Simulation summary

## Al segregant at the coincidence interface between Rh(111) and β-Si$_3$N$_4$(0001), one impurity atom per 1.56 nm², near-coincidence match of 25:3 surface cells, in-plane rotation 30°, misfit accommodated by straining Si$_3$N$_4$ 2% and 2%
RPBE results
remark: the same calculation in r2SCAN missed its lab check; an idealized interface, with no sites tried inside the Si3N4; includes a transfer of charge that parted faces wouldn't have
Rice-Wang change in the work of separation per solute atom (negative if embrittling) (solute on the Si3N4 fracture surface): 2.38 eV

## isolated neutral K–In atom pair, lowest-energy spin-unrestricted solution found
scalar-relativistic r²SCAN results
net number of unpaired spins (2 Å apart): 2
net number of unpaired spins (2.2 Å apart): 2
net number of unpaired spins (2.4 Å apart): 2
net number of unpaired spins (2.6 Å apart): 2
net number of unpaired spins (2.8 Å apart): 2
net number of unpaired spins (3 Å apart): 2

## H-terminated Si(001)-(2×1) under +3.0% in-plane strain, reaction Sn (second layer) + Si (top layer) → Sn (top layer) + Si (second layer) (direct exchange between the top two layers; the two bonded atoms swap places directly, with no adatom or vacancy to help), 2.51 nm² supercell
transition-state theory on HSE06-D3(BJ)//r²SCAN+rVV10 results
remark: not checked against measurements
log10 of the rate constant of crossing the barrier in s⁻¹ (400 °C): -9.0
log10 of the rate constant of crossing the barrier in s⁻¹ (600 °C): -3.7
log10 of the rate constant of crossing the barrier in s⁻¹ (800 °C): -0.4
log10 of the rate constant of crossing the barrier in s⁻¹ (1000 °C): 1.9

## the gas-phase reaction SiCl3(NHiPr) → SiHCl3 + HN=CMe2
r²SCAN-D4//PBE0-D3(BJ) results
remark: not checked against measurements
activation enthalpy at 298 K (one step): 260.9 kJ/mol

## an O vacancy with added 2 H near the interface of amorphous Al2O3 on amorphous InGa3Zn2O8, 2.6 Å into the amorphous InGa3Zn2O8 from interface 1
r²SCAN results
remark: one site in one model; includes a wider rearrangement of the stack; a lower structure may be missing; the passivant doesn't stay bonded at the defect; an unsure charge correction; its depth differs with its charge; not checked against measurements
binding energy (positive if bound) relative to 2 free H atoms (Fermi level at the VBM of amorphous InGa3Zn2O8): 8.93 eV
binding energy (positive if bound) relative to 2 free H atoms (Fermi level at mid-gap of amorphous InGa3Zn2O8): 7.22 eV

## single adsorbed Ru atom on Ru(0001) surface-alloyed with Ta to 25% of the top layer
RPBE results
remark: not checked against measurements; functionals disagree on its spin; the added element's arrangement is assumed
hopping diffusion barrier in the easiest direction: 0.469 eV

## 4H-SiC (P6$_3$mc, No. 186), interstitial lithium atom (Li$_{\mathrm{i}}$), polytype 4H, total charge Q = +1
HSE06 results
distance from Li to C (the 4 nearest C): 1.88 Å
stretching force constant between Li and C (the 4 nearest C): 5.2 eV/Å²
distance from Li to Si (the 6 nearest Si): 2.25 Å
stretching force constant between Li and Si (the 6 nearest Si): 5.0 eV/Å²

## the gas-phase ion-pair formation e⁻ + MgCl(OH) → Mg(OH)⁺ + Cl⁻ + e⁻
ωB97M-V//ωB97X-D3(BJ) results
remark: not checked against measurements
thermochemical threshold energy at 0 K: 8.62 eV